ZnRhSr2 (Pnma, orthorhombic) | r²SCAN | magnetic moment: 0.00 μB per atom
Cu2Ti3 (I4/mmm, tetragonal) | r²SCAN | magnetic moment: 0.00 μB per atom
Al5Ag5Y2 (Pmmm, orthorhombic) | r²SCAN | magnetic moment: 0.00 μB per atom
Ag7Ba8TlTe8F8 (I-4m2, tetragonal) | r²SCAN+rVV10 | magnetic moment: 0.00 μB per atom
calcite-type ScBO3 (R-3c, rhombohedral) | r²SCAN+rVV10 | magnetic moment: 0.00 μB per atom
ZrPbTl2Se4 (C2/c, monoclinic) | r²SCAN+rVV10 | magnetic moment: 0.00 μB per atom
Zr4CN3 (R-3m, rhombohedral) | r²SCAN+rVV10 | magnetic moment: 0.00 μB per atom
BaCu16Cd7Sn8S32 (I-42m) | r²SCANh | magnetic moment: 0.00 μB per atom
Ni3Sc2 (Cmce, orthorhombic) | r²SCAN | magnetic moment: 0.00 μB per atom
Sn7Ti3O20 (Cmmm, orthorhombic) | r²SCAN | magnetic moment: 0.00 μB per atom
Ta8Cu24Se31S (R3m, rhombohedral) | r²SCANh | magnetic moment: 0.00 μB per atom
AlAg2Ca2 (Immm, orthorhombic) | r²SCAN | magnetic moment: 0.00 μB per atom